Compound & Space group & System & Functional & Result \\
\hline
BaY$_{3}$Zn$_{4}$Se$_{2}$ & R$\bar{3}$m, No. 166 & - & r2SCAN meta-GGA & mean atomic volume 23.8 Å³/atom \\
RhHg$_{2}$ & P4/mmm, No. 123 & - & r2SCAN meta-GGA & volumetric mass density 13.14 g/cc; energy above the convex hull of competing phases 9 meV per atom; E$_{coh}$ 2.18 eV per atom; total DOS at the Fermi energy 0.31 per eV per atom \\
CdZnGe$_{2}$O$_{6}$ & P2$_{1}$/c, No. 14 & - & r2SCAN meta-GGA & electronic part of the relative permittivity at the r²SCAN level 3.72 \\
MgGeI$_{4}$ & P2$_{1}$/m, No. 11 & - & HSE06 hybrid DFT & theoretical smallest direct band-gap energy E$_{g}$,dir 3.24 eV \\
anti-CdI2-type Ti2O & P-3m1 & compare: structure & GGA-PBEsol & V$_{PBEsol}$ 11.89 Å³/atom; PBEsol formation energy -1.905 eV per atom \\
BeSi$_{2}$As$_{2}$ & I$\bar{4}$m2, No. 119 & - & r2SCAN meta-GGA & volumetric mass density 3.72 g/cc; E$_{coh}$ 4.00 eV per atom \\
Nb$_{2}$B$_{3}$ & Cmcm, No. 63 & - & r2SCAN meta-GGA & formation energy per atom -0.82 eV per atom \\
Cs$_{2}$BaHg$_{2}$F$_{4}$ & C2/m, No. 12 & - & HSE06 hybrid DFT & theoretical smallest direct band-gap energy E$_{g}$,dir 2.50 eV \\